formula & symmetry & case & method & remark & result \\
\hline
reaction Ru(dmbd)(CO)3* → Ru(CO)3* + dmbd* on Al-terminated RuAl(100) precovered with 1.2 dmbd per nm² & - & 1.61 nm² cell, dmbd: 2,3-dimethylbutadiene & r²SCAN+rVV10//rev-vdW-DF2 & the same calculation in rev-vdW-DF2 missed its lab check on clean surfaces' barriers; it binds differently on the clean surface; the clean surface's value is doubtful & energy of the transition state less that on the clean surface, both relative to the gas 0.25 eV \\
PtAl2 & Fm-3m & Sb migration by the vacancy mechanism, on Al's site, paired with a vacancy of Al & r2SCAN & - & Bader charge of Sb (at the transition state) 0.32 e; magnetic moment of Sb (at the transition state) 0 μB; relaxation volume (at the transition state) 3.7 Å³; shortest Sb-Pt distance (at the transition state) 2.55 Å; shortest Sb-Al distance (at the transition state) 3.02 Å \\
vapor-phase ligand metathesis of TaHF4 with SiH4 giving TaH2F3 and SiH3F & - & - & ωB97X-D3(BJ) & - & activation entropy at 298 K and 1 bar (from separated reactants, singlet path) -142.9 J/(mol K); zero-point contribution to the activation enthalpy (from separated reactants, singlet path) 8.2 kJ/mol \\
β-Si3N4(0001) with 6.0 NH2 and 6.0 NH per nm² & - & band of the antisymmetric C-H stretch of CH3 bonded to N (one mode per cell) at the reacting site after the step N-Hf(NH2)(NEtMe)2* + NH3 → N-Hf(NH2)2(NEtMe)* + HNEtMe (earlier: Hf(NEtMe)4 binds at N-H and loses NEtMe as HNEtMe, then NH3 replaces the grafted group's NEtMe with NH2, releasing HNEtMe), 1.5 nm² cell & PBEsol & such values missed their lab check in r2SCAN+rVV10; the product may have lower forms & harmonic wavenumber 3002 cm-1 \\
α-quartz SiO2(0001) slab terminated with 9.7 fluorine atoms per nm² & - & etch step (*O)SiF3 + H2O(g) → *OH + SiF3(OH)(g) (H2O breaking the last Si-O back bond; once the site has reacted with 1 HF), cell area 1.44 nm² & r²SCAN+rVV10 & one edge is a state of the slab's back & lowest unoccupied level of the slab (after the step, with any gaseous product gone, relative to vacuum) -2.67 eV \\
amorphous Ga-Zn oxide (Ga:Zn = 1:5) & - & O atom (bonded to 1 Ga and 3 Zn; 2.77 Å from the defect) at an O vacancy holding two H (charge +2; as one H on metal and a hydroxyl; the missing O was bonded to 2 Ga and 1 Zn; nearest metals Ga at 1.7 Å, Zn at 2.0 Å, Ga at 2.9 Å, Zn at 3.0 Å and Ga at 3.3 Å) & r2SCAN & such values missed their lab check; a learned potential made the glass; the sign means little, as η is near 1 & quadrupole coupling C_Q of ¹⁷O -2.11 MHz; field-gradient asymmetry η 0.95 \\
gallium-doped InP (F-43m) with a dopant concentration of 6.1×10²⁰ atoms/cm³ (3.12% of the indium replaced) & - & neutral dopant repeated periodically, cell clamped at the dopant-free r2SCAN+rVV10 lattice, SO coupling ignored & HSE06 on r²SCAN geometries & not checked against measurements & shift of the valence band edge on doping (aligned at the host's cores) -0.007 eV; spectral weight kept by the valence band edge 99 %; share of the valence band edge on Ga 0.5 %; shift of the conduction band edge on doping (aligned at the host's cores) -0.029 eV; spectral weight kept by the conduction band edge 99 %; share of the conduction band edge on Ga 2.0 % \\
wz-AlN:Sr,Ge with 25% Sr and 25% Ge as percentages of all cation sites & - & fully relaxed Al24Sr12Ge12N48 supercell, one special quasi-random structure & r²SCAN+rVV10 & - & effective coordination number of Al 3.8; mean bond length of Al 1.910 Å; effective coordination number of Sr 4.3; mean bond length of Sr 2.452 Å; effective coordination number of Ge 3.7; mean bond length of Ge 1.879 Å \\
amorphous InGaZnO_x (In/Ga/Zn molar ratio 1/2/1) & - & Zn atom (bonded to 4 O; 2.83 Å from the defect) at interstitial H (charge -1; as a hydroxyl; nearest metals Zn at 2.3 Å, Zn at 2.4 Å, Ga at 2.6 Å, Zn at 2.8 Å and Ga at 3.1 Å) & HSE06 on r²SCAN geometries & such values missed their lab check; a learned potential made the glass; metals trap two of the electrons, and in HSE06 such forms are almost never as stable as charge +1 & quadrupole coupling C_Q of ⁶⁷Zn 20.7 MHz \\
aqueous oxidation of the Ge-Ge bond of Ge(OGeH3)3-GeH3 (a cluster model of germanium under its native oxide) by peracetic acid & - & stepwise oxidation mechanism, 3 additional explicit waters, etchant concentration 1 mol/L & PBE0-D3(BJ)/SMD//B3LYP-D4 & this method missed its lab check & Gibbs energy of the reactant complex relative to the separated reactants (25 °C) 13.3 kJ/mol; Gibbs energy of the intermediate relative to the separated reactants (adduct, 25 °C) 37.5 kJ/mol; Gibbs energy of the second transition state relative to the separated reactants (Ge-O forms, Ge-Ge breaks, O-O breaks and 2 H transfers, 25 °C) 91.8 kJ/mol; Gibbs energy of the product complex relative to the separated reactants (25 °C) -341.3 kJ/mol \\
self-standing CeO2(111) film of 5 cationic layers derived from the bulk Fm-3m fluorite structure & - & 3 O replaced by 2 F apiece on each surface per 51 Å² cell & r²SCAN+rVV10 & not checked against measurements & mean cation Bader charge in cation layer 1 (counted from the surface, mean of both faces) 2.48 e; mean cation Bader charge in cation layer 2 (counted from the surface, mean of both faces) 2.39 e; mean cation Bader charge in cation layer 3 (counted from the surface, mean of both faces) 2.39 e \\
reaction Al(EtCp)I* → AlI* + (EtCp)* on Al-terminated Ni2Al3(10-11) & - & - & harmonic transition-state theory on rev-vdW-DF2 & this method missed its lab check on barriers; no saddle, as the path falls straight to the products & log10 of the forward rate constant in s⁻¹ (200 °C) 10.6; log10 of the forward rate constant in s⁻¹ (300 °C) 11.0; log10 of the forward rate constant in s⁻¹ (400 °C) 11.2; log10 of the backward rate constant in s⁻¹ (300 °C, per site at unit coverages) 6.5 \\
amorphous In-Zn mixed oxide with a molar In-to-Zn ratio of 5:1 & - & In atom (bonded to 5 O; 3.87 Å from the defect) at an O vacancy holding one H (charge +1; as H on metal; the missing O was bonded to 3 In; nearest metals In at 1.9 Å, In at 2.0 Å, In at 2.1 Å, In at 3.6 Å and In at 3.7 Å) & r2SCAN & such values missed their lab check, which had only other elements; a learned potential made the glass; the sign means little, as η is near 1 & quadrupole coupling C_Q of ¹¹⁵In 126 MHz; field-gradient asymmetry η 0.91 \\
Zn on Hf's site near the interface of amorphous HfO2 on amorphous InGaZnO4 & - & 2.6 Å into the amorphous HfO2 from interface 2, at a site bonded to 6 O & r2SCAN & one site in one model; includes a wider rearrangement of the stack; the same calculation in HSE06 missed its lab check & effective correlation energy U (charge -1) -0.20 eV \\
the aqueous cleavage of the Hf-O bond of Hf(OH)3-OHf(OH)3 (a cluster model of HfO2) by acid hydrolysis with H3O⁺ & - & 6 further explicit waters, etchant at 1 mol/L, hydrolysis & PBE0-D3(BJ)/SMD//B3LYP-D4 & this method missed its lab check; the change with temperature is unreliable; the metal has fewer neighbors than in many solids, so may react far more easily than its film; the metal may hold too few waters; ωB97M-V's barriers on metals are below measured ones; forms with a further bridge, which can be much lower, were left out & log10 of the Eyring rate per bond in s⁻¹ (80 °C, 1 mol/L of etchant) 3.4; log10 of the Eyring rate per bond in s⁻¹ (160 °C, 1 mol/L of etchant) 5.1 \\
SiH3(NEt2) adsorbed on bare monoclinic ZrO2(-111) & - & molecular adsorbate, areal density 0.75 nm⁻² & rev-vdW-DF2//r²SCAN+rVV10 & not checked against measurements & adsorption energy (negative if bound) -1.38 eV \\
amorphous In-Ga oxide (In:Ga = 2:1) & - & In atom (bonded to 6 O; 3.64 Å from the defect) at an O vacancy with one H 2.6 Å away (charge -1; as H on metal; the missing O was bonded to 3 In and 1 Ga; the metals nearest to the vacant site are In at 1.7 Å, Ga at 2.2 Å, In at 2.2 Å, Ga at 2.5 Å and Ga at 3.5 Å) & r2SCAN & not checked against measurements; a learned potential made the glass; metals trap two of the electrons, and in HSE06 such forms are almost never as stable as charge +1; without the cell's charged background, about 0.2 eV higher per unit of positive charge; with the core hole its sign may differ & initial-state In 1s binding-energy shift (relative to its element's mean in the defect-free film) -0.23 eV; initial-state In 1s binding-energy shift (relative to the same atom without the defect) 0.14 eV \\
5-layer stack of InSe in AbbA BccB CaaC BccB AbbA stacking & - & stacking written from the bottom layer up, anion sites capitalized & rev-vdW-DF2 & not checked against measurements & valence band maximum relative to the vacuum above -5.581 eV; conduction band minimum relative to the vacuum above -5.067 eV \\
orthorhombic Ni2Si & No. 62 & rhenium hopping between interstitial positions, cell setting with b < a < c & r2SCAN & - & Bader charge of Re (at the transition state) -0.46 e; magnetic moment of Re (at the transition state) 0 μB; relaxation volume (at the transition state) 27.2 Å³; shortest Re-Ni distance (at the transition state) 2.25 Å; shortest Re-Si distance (at the transition state) 2.26 Å \\
an O vacancy with added F near the interface of monoclinic HfO2(001) on amorphous SiO2 & - & 0.2 Å into the monoclinic HfO2 from interface 1 & HSE06 & one site in one model; the defect moves or rebonds away from this site; its depth differs with its charge & net spin moment (charge state +1) 0.00 μB; length of the F atom's shortest bond, to Si (charge state +1) 1.600 Å; intrinsic atomic orbital (IAO) charge of the F atom (charge state +1) -0.53 e \\
alpha-Al2O3 & No. 167 & interstitial aluminum, total magnetization (μB): 1 for q = 0, 0 for q = -1, metastable minimum for q = -1 & r²SCAN + one-dimensional multiphonon theory with HSE06 coupling & the carrier changes its orbital on the way; such values missed their lab check badly, and real capture can be far faster & direct multiphonon capture cross-section at 300 K (electron capture at charge 0) 2.6e-17 cm² \\
freestanding Hf0.5Zr0.5O2 membrane with (101) faces and 8 cation layers, derived from the polar oIII polymorph (Pca2_1) & - & polarization along the c axis, alternating Hf/Zr layers, coverage of 1 NH3 per 37 Å² on each surface & LDA on r²SCAN+rVV10 geometries & not checked against measurements; includes the effect of the field from its faces' net charge; it may have no barrier to the lower form; only metastable & excess energy per surface area (mean of both faces, relative to the crystal and free NH3 at 0 K) 1.251 J/m²; energy relative to the bulk monoclinic (P21/c) phase and free NH3 at 0 K 402.4 meV per cation \\
amorphous InGaZnO_x (In/Ga/Zn molar ratio 3/2/1) & - & O atom (neighbours Ga at 1.88 Å (which has 4 O), Ga at 2.02 Å (5 O), In at 2.29 Å (5 O), In at 2.39 Å (6 O)), defect-free quenched configuration #4 & HSE06 ΔSCF on r²SCAN geometries & not checked against measurements; a learned potential made the glass & core-level O 1s binding-energy shift (relative to its element's mean in the defect-free film) 0.35 eV \\
hydroxyl-terminated monoclinic HfO2(-111) with 2.3 terminal and 2.3 bridged OH per nm² & - & band of the C-H stretch of CH3 bonded to Al and Hf (the lower in wavenumber of 2 such; one mode per cell) at the reacting site after the step O-H* + AlMe3 → O-AlMe2* + CH4, 1.3 nm² surface cell & rev-vdW-DF2 & such values missed their lab check in r2SCAN+rVV10; the product may have lower forms & harmonic wavenumber 2863 cm-1 \\